Simulation summary

1. NiSn (P6_3/mmc), +1.5% uniaxial strain parallel to [0001]: WC (remark: without LO-TO splitting) highest optical phonon frequency at Γ 274 cm^-1